We ran r2SCAN with semicore states on an O atom (bonded to 2 In and 1 Ga at 1.83 to 2.17 Å) in amorphous oxide with a metal composition of In:Ga:Zn = 2:3:1 (undefected host, quenched structure no. 5) (remark: such values missed their lab check; a learned potential made the glass) and found that its C_Q(¹⁷O) is 5.33 MHz.

When an O atom (bonded to 2 Ga and 1 Zn; 3.41 Å from the defect) at an O vacancy with one H 3.9 Å away (charge -1; as H on metal; the missing O was bonded to 2 Ga and 1 Zn; the metals nearest to the vacant site are Zn at 1.2 Å, Ga at 1.8 Å, Ga at 2.2 Å, Zn at 3.1 Å and Zn at 3.6 Å) in amorphous In-Ga-Zn oxide (In:Ga:Zn = 1:3:2) is calculated with HSE06 on r2SCAN geometries (remark: such values missed their lab check; a learned potential made the glass; metals trap two of the electrons, and in HSE06 such forms are almost never as stable as charge +1; includes a lasting rearrangement of the glass), the C_Q(¹⁷O) is 5.06 MHz.

We ran LAK on r2SCAN geometries on an O atom (bonded to 3 Ga at 1.87 to 1.91 Å) in amorphous Ga-Zn oxide (Ga:Zn = 5:1) (defect-free, quenched sample 6) (remark: such values missed their lab check; a learned potential made the glass) and found that its C_Q(¹⁷O) is 5.99 MHz.

When an O atom (bonded to 3 In; 3.15 Å from the defect) at an O vacancy (charge +2; the missing O was bonded to 4 In; nearest metals In at 2.2 Å, In at 2.4 Å, In at 2.7 Å, In at 2.8 Å and In at 3.5 Å) in amorphous oxide with a metal composition of In:Ga:Zn = 10:1:1 is calculated with LAK on r2SCAN geometries (remark: such values missed their lab check; a learned potential made the glass), the C_Q(¹⁷O) is 4.51 MHz.

When an O atom (neighbours In at 2.02 Å (which has 4 O), In at 2.08 Å (5 O), In at 2.32 Å (6 O), In at 2.44 Å (6 O); 2.48 Å from the defect) at an O vacancy (charge +2; the missing O was bonded to 3 In; nearest metals In at 2.3 Å, In at 2.3 Å, In at 2.4 Å, Zn at 3.1 Å and In at 3.6 Å) in a-In-Zn-O (cation ratio In:Zn = 2:1) is calculated with HSE06 on r2SCAN geometries (remark: such values missed their lab check; a learned potential made the glass), the C_Q(¹⁷O) is -2.74 MHz and the electric field gradient asymmetry parameter is 0.76.

We ran r²SCAN on an O atom (bonded to 4 In; 2.36 Å from the defect) at interstitial H (charge -1; as a hydroxyl; nearest metals In at 2.4 Å, In at 2.5 Å, In at 2.5 Å, In at 2.9 Å and Ga at 3.2 Å) in a-In-Ga-O (cation ratio In:Ga = 2:1) (remark: such values missed their lab check; a learned potential made the glass; it may ionize in a larger cell; metals trap two of the electrons, and in HSE06 such forms are almost never as stable as charge +1; includes a lasting rearrangement of the glass; the sign means little, as η is near 1) and found that its C_Q(¹⁷O) is -2.59 MHz and its electric field gradient asymmetry parameter is 0.99.

We ran HSE06 on r2SCAN geometries on an O atom (bonded to 4 Zn; 2.75 Å from the defect) at an O vacancy (charge +2; the missing O was bonded to 1 Ga and 3 Zn; nearest metals Zn at 1.8 Å, Zn at 2.1 Å, Zn at 2.3 Å, Ga at 2.5 Å and Zn at 3.2 Å) in a-Ga-Zn-O (cation ratio Ga:Zn = 1:5) (remark: such values missed their lab check; a learned potential made the glass) and found that its C_Q(¹⁷O) is 1.75 MHz.

When an O atom (bonded to 3 Ga and 1 Zn; 3.44 Å from the defect) at an O vacancy (charge 0; the missing O was bonded to 1 Ga and 3 Zn; nearest metals Zn at 1.5 Å, Zn at 1.6 Å, Zn at 1.9 Å, Ga at 1.9 Å and Zn at 3.7 Å) in a-Ga-Zn-O (cation ratio Ga:Zn = 1:1) is calculated with HSE06 on r2SCAN geometries (remark: such values missed their lab check; a learned potential made the glass), the C_Q(¹⁷O) is -3.10 MHz.

We ran r²SCAN on an O atom (bonded to 4 In; 3.57 Å from the defect) at an O vacancy (charge +2; the missing O was bonded to 3 In and 1 Ga; nearest metals Ga at 2.3 Å, In at 2.6 Å, In at 2.6 Å, In at 2.6 Å and Zn at 2.7 Å) in amorphous oxide with a metal composition of In:Ga:Zn = 4:1:1 (remark: such values missed their lab check; a learned potential made the glass) and found that its C_Q(¹⁷O) is 2.85 MHz and its electric field gradient asymmetry parameter is 0.59.

We ran r²SCAN on an O atom (neighbours Ga at 1.97 Å (which has 6 O), In at 2.09 Å (4 O), In at 2.09 Å (5 O); 3.55 Å from the defect) at an O vacancy holding one H (charge -1; as H on metal; the missing O was bonded to 1 In, 1 Ga and 2 Zn; nearest metals Ga at 1.7 Å, Zn at 1.9 Å, Zn at 1.9 Å, In at 2.6 Å and Ga at 3.2 Å) in amorphous oxide with a metal composition of In:Ga:Zn = 4:2:3 (remark: such values missed their lab check; a learned potential made the glass; metals trap two of the electrons, and in HSE06 such forms are almost never as stable as charge +1) and found that its C_Q(¹⁷O) is 5.59 MHz and its electric field gradient asymmetry parameter is 0.47.

When an O atom (bonded to 2 In and 1 Ga; to 3 In and 1 Ga without the defect; 3.04 Å from the defect) at an O vacancy holding one H (charge -1; as H on metal; the missing O was bonded to 2 In and 1 Ga; nearest metals Ga at 1.7 Å, In at 1.8 Å, In at 2.2 Å, Ga at 3.1 Å and Ga at 3.4 Å) in amorphous oxide with a metal composition of In:Ga:Zn = 3:2:1 is calculated with HSE06 on r2SCAN geometries (remark: such values missed their lab check; a learned potential made the glass; it may ionize in a larger cell; metals trap two of the electrons, and in HSE06 such forms are almost never as stable as charge +1), the C_Q(¹⁷O) is 4.54 MHz.

When an O atom (bonded to 1 In and 2 Ga; 2.93 Å from the defect) at an O vacancy with one H 3.4 Å away (charge +1; as H on metal; the missing O was bonded to 1 In and 3 Ga; the metals nearest to the vacant site are Ga at 1.8 Å, Ga at 2.0 Å, Ga at 2.2 Å, In at 2.7 Å and Ga at 3.3 Å) in amorphous In-Ga oxide (In:Ga = 1:2) is calculated with LAK on r2SCAN geometries (remark: such values missed their lab check; a learned potential made the glass), the C_Q(¹⁷O) is 4.10 MHz.

When an O atom (bonded to 2 In and 2 Zn; 3.40 Å from the defect) at interstitial H (charge -1; as a hydroxyl; nearest metals In at 2.2 Å, Zn at 2.3 Å, Zn at 2.3 Å, Zn at 2.5 Å and Zn at 2.8 Å) in a-In-Zn-O (cation ratio In:Zn = 1:1) is calculated with LAK on r2SCAN geometries (remark: such values missed their lab check; a learned potential made the glass; it may ionize in a larger cell; metals trap two of the electrons, and in HSE06 such forms are almost never as stable as charge +1), the C_Q(¹⁷O) is 4.13 MHz.

When an O atom (bonded to 3 Ga; 1.73 Å from the defect) at interstitial H (charge +1; as a hydroxyl; nearest metals Ga at 2.3 Å, In at 2.4 Å, Ga at 2.5 Å, In at 2.7 Å and Ga at 2.8 Å) in amorphous In-Ga oxide (In:Ga = 1:5) is calculated with r²SCAN (remark: such values missed their lab check; a learned potential made the glass), the C_Q(¹⁷O) is 5.55 MHz and the electric field gradient asymmetry parameter is 0.20.

When an O atom (bonded to 1 In and 3 Zn; 3.65 Å from the defect) at an O vacancy (charge 0; the missing O was bonded to 5 Zn; nearest metals Zn at 1.7 Å, Zn at 1.8 Å, Zn at 2.0 Å, Zn at 2.1 Å and Zn at 2.5 Å) in a-In-Zn-O (cation ratio In:Zn = 1:2) is calculated with HSE06 on r2SCAN geometries (remark: such values missed their lab check; a learned potential made the glass; it may ionize in a larger cell), the C_Q(¹⁷O) is -1.18 MHz.

We ran r²SCAN on an O atom (bonded to 4 Zn; 3.78 Å from the defect) at an O vacancy (charge +2; the missing O was bonded to 3 In and 1 Zn; nearest metals In at 2.3 Å, In at 2.4 Å, In at 2.7 Å, Zn at 2.8 Å and Zn at 3.2 Å) in a-In-Zn-O (cation ratio In:Zn = 1:5) (remark: such values missed their lab check; a learned potential made the glass) and found that its C_Q(¹⁷O) is 1.34 MHz and its electric field gradient asymmetry parameter is 0.58.